crystal & system & functional & remark & ΔBE(O 1s) relative to the O mean in the defect-free film [eV] \\
\hline
InGaZnO$_{4}$ (amorphous, low density, 5.24 g/cm³) & O atom (neighbours Ga at 1.80 Å (which has 4 O), Zn at 1.92 Å (4 O), Zn at 1.94 Å (2 O); 2.68 Å from the defect) at an O vacancy (charge 0; the missing O was bonded to 1 Ga and 2 Zn; nearest metals Zn at 1.4 Å, Zn at 1.6 Å, Ga at 1.6 Å, Zn at 3.5 Å and Ga at 3.6 Å) & HSE06 ΔSCF on r2SCAN geometries & not checked against measurements; a learned potential made the glass & -0.09 \\